amorphous TiO2 with 4.1 OH per 100 Å² of surface, HfCl4 adsorbed on a full inhibitor layer of (dimethylamino)trimethylsilane (bound by SiMe3(NMe2) + H* → SiC3H9* + C2H7N; 3.4 per nm²), less one molecule per cell,, 1.46 nm² cell, gas at 10 Pa | transition-state theory on r²SCAN+rVV10 (remark: not checked against measurements; one patch of a glass that a learned potential made; with estimated vibrations) | log10 of the fractional coverage of physisorbed or chemisorbed intact molecules in equilibrium with the gas at 250 °C, not counting reactions 0.0
bare Ru(0001), bis(2,4-dimethylpentadienyl)ruthenium adsorbed on a full inhibitor layer of acetylacetone (enol) (bound by Hacac → C5H7O2* + ½ H2; 2.5 per nm²), 1.57 nm² cell, gas at 10 Pa | transition-state theory on rev-vdW-DF2//r²SCAN+rVV10 (remark: not checked against measurements; with estimated vibrations) | log10 of the fractional coverage of physisorbed or chemisorbed intact molecules in equilibrium with the gas at 250 °C, not counting reactions -8.9
amorphous SiO2 with 4.1 OH per 100 Å² of surface, MoO2Cl2 adsorbed on a full inhibitor layer of butylphosphonic acid (bound by BuPO3H2 + OH* → PC4H10O3* + H2O; 3.4 per nm²), less one molecule per cell,, 1.45 nm² cell, gas at 10 Pa | transition-state theory on rev-vdW-DF2//r²SCAN+rVV10 (remark: not checked against measurements; one patch of a glass that a learned potential made; the slab has a lower form; with estimated vibrations) | log10 of the fractional coverage of physisorbed or chemisorbed intact molecules in equilibrium with the gas at 400 °C, not counting reactions -6.1
amorphous Si3N4 with 4.3×10¹⁴ cm⁻² NH2 and 4.3×10¹⁴ cm⁻² NH, (1,3-cyclohexadiene)(p-cymene)ruthenium adsorbed, 1.16 nm² cell, gas at 10 Pa | transition-state theory on HSE06-D3(BJ)//r²SCAN+rVV10 (remark: not checked against measurements; one patch of a glass that a learned potential made; the slab has a lower form) | log10 of the fractional coverage of physisorbed or chemisorbed intact molecules in equilibrium with the gas at 250 °C, not counting reactions -4.1